[harmonic transition-state theory on rev-vdW-DF2] the reaction HCOOH* → COOH* + H* on Ru(0001) precovered with 1.9 chd per nm², 1.59 nm² cell, chd: 1,3-cyclohexadiene (remark: this method missed its lab check on clean surfaces' barriers; any barrier to entering the layer is left out): log10 of the probability of reaction per impinging gas molecule at 300 °C, provided the layer does not block it = -0.1